Calculated properties

At the LC-ωPBE-D3(BJ)/SMD//B3LYP-D4 level, the hydrolysis of the Si-H bond of SiH(GeH3)(OH)-H (SiGe cluster model) in water (3 further explicit waters, in pure water, an alternative to the lowest path found, direct path with no adduct) (remark: this method missed its lab check) shows an activation free energy at 25 °C (largest rise from the reactants or any earlier minimum) of 108.5 kJ mol⁻¹.

According to ωB97M-V/C-PCM//B3LYP-D4, the NH3-promoted aqueous-phase hydrolysis of the W-O linkage in the WO2(OH)-OWO2OH cluster representing WO3 (3 further explicit waters, etchant at 1 mol/L, hydrolysis) (remark: this method missed its lab check; the vibrations don't confirm a saddle; the metal has fewer neighbors than in many solids, so may react far more easily than its film; the metal may hold too few waters; ωB97M-V's barriers on metals are below measured ones; forms with a further bridge, which can be much lower, were left out) has an activation free energy at 25 °C (largest rise from the reactants or any earlier minimum) of 41.3 kJ mol⁻¹ and a decadic logarithm of the Eyring–Polanyi rate per bond in s⁻¹ at 25 °C with etchant at 1 mol dm⁻³ of 5.6.

According to ωB97M-V/SMD//B3LYP-D4, Si-O bond breaking by H3PO4 + H3O⁺ (aqueous, SiO_xN_y cluster model Si(NH2)3-OSiH3) (3 further explicit waters, etchant at 1 mol/L, its parts already together, associative path) (remark: this method missed its lab check; probably overstates the barrier, as another protonated group would leave first) has an activation free energy at 25 °C (largest rise from the reactants or any earlier minimum) of 76.7 kJ mol⁻¹ and a log10 of the Eyring rate constant per bond (s⁻¹) at 25 °C and 1 M preassociated etchant of -0.6.

At the ωB97M-V/SMD//B3LYP-D4 level, the aqueous-phase HCl attack that cleaves the Hf–O bond of the Hf-silicate model cluster HfF3-OSi(OH)3 (3 further explicit waters, etchant at 1 mol/L, its parts already together, an alternative to the lowest path found, a path on which the metal first binds the new group) (remark: this method missed its lab check; the metal has fewer neighbors than in many solids, so may react far more easily than its film; the metal may hold too few waters; ωB97M-V's barriers on metals are below measured ones; forms with a further bridge, which can be much lower, were left out) shows an activation free energy at 25 °C (largest rise from the reactants or any earlier minimum) of 43.2 kJ mol⁻¹.

At the LC-ωPBE-D3(BJ)/SMD//B3LYP-D4 level, the aqueous cleavage of the Si-O bond of SiF3-OSiH3 (a cluster model of SiO2) by HF2⁻ (3 further explicit waters, etchant at 1 mol/L, an alternative to the lowest path found, associative path) (remark: this method missed its lab check) shows an activation free energy at 25 °C (largest rise from the reactants or any earlier minimum) of 27.7 kJ mol⁻¹.

According to ωB97M-V/C-PCM//B3LYP-D4, the aqueous-phase H3PO4 attack that cleaves the Zr–O bond of the Zr-silicate model cluster Zr(OSiH3)2(OH)-OSiH3 (3 further explicit waters, etchant at 1 mol/L, a path on which the metal first binds the new group) (remark: this method missed its lab check; the metal has fewer neighbors than in many solids, so may react far more easily than its film; the metal may hold too few waters; ωB97M-V's barriers on metals are below measured ones; forms with a further bridge, which can be much lower, were left out) has an activation free energy at 25 °C (largest rise from the reactants or any earlier minimum) of 66.3 kJ mol⁻¹ and a decadic logarithm of the Eyring–Polanyi rate per bond in s⁻¹ at 25 °C with etchant at 1 mol dm⁻³ of 1.2.

According to LC-ωPBE-D3(BJ)/SMD//B3LYP-D4, the cleavage of the Sn–O bond by aqueous HF2⁻ in the Sn(OH)3-OSn(OH)3 cluster model of SnO2 (4 further explicit waters, etchant at 1 mol/L, a path on which the metal first binds the new group) (remark: this method missed its lab check; the metal has fewer neighbors than in many solids, so may react far more easily than its film; the metal may hold too few waters; ωB97M-V's barriers on metals are below measured ones; forms with a further bridge, which can be much lower, were left out) has an activation free energy at 25 °C (largest rise from the reactants or any earlier minimum) of 54.2 kJ mol⁻¹ and a decadic logarithm of the Eyring–Polanyi rate per bond in s⁻¹ at 25 °C with etchant at 1 mol dm⁻³ of 3.3.

At the PBE0-D3(BJ)/SMD//B3LYP-D4 level, the Si-Si bond oxidation of Si(OH)3-Si(SiH3)2GeH3 (SiGe cluster model) by peracetic acid in aqueous solution (3 further explicit waters, etchant at 1 mol/L, multistep oxidation) (remark: this method missed its lab check) shows an activation free energy at 25 °C (largest rise from the reactants or any earlier minimum) of 68.7 kJ mol⁻¹ and a decadic logarithm of the Eyring–Polanyi rate per bond in s⁻¹ at 25 °C with etchant at 1 mol dm⁻³ of 0.7.

At the r2SCAN-D4/SMD//B3LYP-D4 level, the aqueous cleavage of the Si-N bond of SiF2-NH in the ring SiF2NH(SiH2NH) (a cluster model of silicon nitride) by OH⁻ (3 further explicit waters, etchant at 1 mol/L, associative path) (remark: this method missed its lab check; ωB97M-V's Si-N barriers are far below those from measured etch rates) shows an activation free energy at 25 °C (largest rise from the reactants or any earlier minimum) of 33.3 kJ mol⁻¹ and a decadic logarithm of the Eyring–Polanyi rate per bond in s⁻¹ at 25 °C with etchant at 1 mol dm⁻³ of 7.0.

At the LC-ωPBE-D3(BJ)/SMD//B3LYP-D4 level, the cleavage of the Si–O bond by aqueous HF2⁻ in the Si(OH)2F-OSi(OH)3 cluster model of SiO2 (no further explicit waters, etchant at 1 mol/L, associative path) (remark: this method missed its lab check; with so few waters the barrier may be far off) shows an activation free energy at 25 °C (largest rise from the reactants or any earlier minimum) of 40.1 kJ mol⁻¹ and a decadic logarithm of the Eyring–Polanyi rate per bond in s⁻¹ at 25 °C with etchant at 1 mol dm⁻³ of 5.8.

At the LC-ωPBE-D3(BJ)/SMD//B3LYP-D4 level, the H3PO4-promoted aqueous-phase hydrolysis of the Ge-Si linkage in the GeH2(OH)-SiH3 cluster representing SiGe (3 further explicit waters, etchant at 1 mol/L, direct path with no adduct) (remark: this method missed its lab check; ωB97M-V's barriers for Ge and SiGe are far above those from measured etch rates) shows an activation free energy at 25 °C (largest rise from the reactants or any earlier minimum) of 178.6 kJ mol⁻¹ and a decadic logarithm of the Eyring–Polanyi rate per bond in s⁻¹ at 25 °C with etchant at 1 mol dm⁻³ of -18.5.

At the r2SCAN-D4/SMD//B3LYP-D4 level, H3PO4-induced Hf–N bond rupture in the oxidized hafnium nitride surface model Hf(OH)3-NHHf(OH)3 under aqueous conditions (3 further explicit waters, etchant at 1 mol/L, an alternative to the lowest path found, a path on which the metal first binds the new group) (remark: this method missed its lab check; the metal has fewer neighbors than in many solids, so may react far more easily than its film; the metal may hold too few waters; ωB97M-V's barriers on metals are below measured ones; forms with a further bridge, which can be much lower, were left out) shows an activation free energy at 25 °C (largest rise from the reactants or any earlier minimum) of 72.4 kJ mol⁻¹.

At the LC-ωPBE-D3(BJ)/SMD//B3LYP-D4 level, the aqueous oxidation of the Si-B bond of Si(OH)3-BH3⁻ (a cluster model of boron-doped silicon) by H2O2 (3 further explicit waters, etchant at 1 mol/L, an alternative to the lowest path found, multistep oxidation) (remark: this method missed its lab check) shows an activation free energy at 25 °C (largest rise from the reactants or any earlier minimum) of 170.9 kJ mol⁻¹.

At the ωB97M-V/SMD//B3LYP-D4 level, neutral hydrolysis of the Ge–N bond of GeF3-NHGe(OH)3 (a model cluster for the oxidized germanium nitride surface) in water (3 further explicit waters, in pure water, associative path) (remark: this method missed its lab check) shows an activation free energy at 25 °C (largest rise from the reactants or any earlier minimum) of 42.4 kJ mol⁻¹ and a log₁₀(k_TST/s⁻¹) per bond (pure H₂O, 25 °C) of 5.4.

According to LC-ωPBE-D3(BJ)/SMD//B3LYP-D4, the aqueous cleavage of the Si-O bond of Si(OSiH3)2(OH)-OSiH3 (a cluster model of SiO2) by H3PO4 with H3O⁺ (3 further explicit waters, etchant at 1 mol/L, its parts already together, associative path) (remark: this method missed its lab check) has an activation free energy at 25 °C (largest rise from the reactants or any earlier minimum) of 74.0 kJ mol⁻¹ and a log10 of the Eyring rate constant per bond (s⁻¹) at 25 °C and 1 M preassociated etchant of -0.2.

According to r2SCAN-D4/SMD//B3LYP-D4, the aqueous oxidation of the Si-Si bond of SiH2-SiH2 in the ring SiH2(SiH2)4 (a cluster model of amorphous silicon) by peracetic acid (3 further explicit waters, etchant at 1 mol/L, an alternative to the lowest path found, one-step oxidation) (remark: this method missed its lab check) has an activation free energy at 25 °C (largest rise from the reactants or any earlier minimum) of 68.7 kJ mol⁻¹.

According to PBE0-D3(BJ)/SMD//B3LYP-D4, the aqueous cleavage of the Si-Si bond of SiH2F-SiH3 (a cluster model of silicon) by F⁻ (3 further explicit waters, etchant at 1 mol/L, associative path) (remark: this method missed its lab check; rough, as its top isn't a saddle) has an activation free energy at 25 °C (largest rise from the reactants or any earlier minimum) of 66.9 kJ mol⁻¹ and a decadic logarithm of the Eyring–Polanyi rate per bond in s⁻¹ at 25 °C with etchant at 1 mol dm⁻³ of 1.1.

At the ωB97M-V/SMD//B3LYP-D4 level, the Si–N bond-breaking reaction between OH⁻ and a cluster mimicking silicon nitride (SiF3-NHSiH3) under aqueous conditions (6 further explicit waters, etchant at 1 mol/L, a second alternative to the lowest path found, associative path) (remark: this method missed its lab check; ωB97M-V's Si-N barriers are far below those from measured etch rates) shows an activation free energy at 25 °C (largest rise from the reactants or any earlier minimum) of 65.4 kJ mol⁻¹.

At the ωB97M-V/SMD//B3LYP-D4 level, H3PO4-promoted Si–N hydrolysis of the silicon nitride model cluster SiF3-NHSi(NH2)3 in water (3 further explicit waters, etchant at 1 mol/L, an alternative to the lowest path found, associative path) (remark: this method missed its lab check; ωB97M-V's Si-N barriers are far below those from measured etch rates) shows an activation free energy at 25 °C (largest rise from the reactants or any earlier minimum) of 20.9 kJ mol⁻¹.

According to PBE0-D3(BJ)/SMD//B3LYP-D4, Ge–O scission by OH⁻(aq) in the Ge(OH)2F-OSiH3 cluster representing the oxide of SiGe (3 further explicit waters, etchant at 1 mol/L, an alternative to the lowest path found, associative path) (remark: this method missed its lab check) has an activation free energy at 25 °C (largest rise from the reactants or any earlier minimum) of 43.8 kJ mol⁻¹.

According to PBE0-D3(BJ)/SMD//B3LYP-D4, the aqueous oxidation of the Si-H bond of Si(SiH3)F2-H (a cluster model of silicon) by H2O2 with HF (3 further explicit waters, etchant at 1 mol/L, its parts already together, multistep oxidation) (remark: this method missed its lab check) has an activation free energy at 25 °C (largest rise from the reactants or any earlier minimum) of 70.2 kJ mol⁻¹ and a log10 of the Eyring rate constant per bond (s⁻¹) at 25 °C and 1 M preassociated etchant of 0.5.

According to LC-ωPBE-D3(BJ)/SMD//B3LYP-D4, the aqueous SiF3-NHCH3 + HF + H3O⁺ reaction (Si–N cleavage, SiCN cluster model) (3 further explicit waters, etchant at 1 mol/L, its parts already together, an alternative to the lowest path found, associative path) (remark: this method missed its lab check; ωB97M-V's Si-N barriers are far below those from measured etch rates) has an activation free energy at 25 °C (largest rise from the reactants or any earlier minimum) of 79.3 kJ mol⁻¹.

At the ωB97M-V/C-PCM//B3LYP-D4 level, aqueous-phase Ge–O bond breaking by the OH⁻ anion in germanium silicate modeled by the GeF3-OSi(OH)3 cluster (3 further explicit waters, etchant at 1 mol/L, associative path) (remark: this method missed its lab check) shows an activation free energy at 25 °C (largest rise from the reactants or any earlier minimum) of 45.9 kJ mol⁻¹ and a decadic logarithm of the Eyring–Polanyi rate per bond in s⁻¹ at 25 °C with etchant at 1 mol dm⁻³ of 4.8.

According to ωB97M-V/SMD//B3LYP-D4, the aqueous cleavage of the Ge-Si bond of Ge(SiH3)3-SiH3 (a cluster model of SiGe) by acid hydrolysis with H3O⁺ (3 further explicit waters, etchant at 1 mol/L, dissociative path) (remark: this method missed its lab check; ωB97M-V's barriers for Ge and SiGe are far above those from measured etch rates) has an activation free energy at 25 °C (largest rise from the reactants or any earlier minimum) of 211.8 kJ mol⁻¹, a decadic logarithm of the Eyring–Polanyi rate per bond in s⁻¹ at 25 °C with etchant at 1 mol dm⁻³ of -24.3 and a decimal logarithm of the second-order Eyring rate coefficient per bond in dm³ mol⁻¹ s⁻¹ at 25 °C and infinite dilution of -24.3.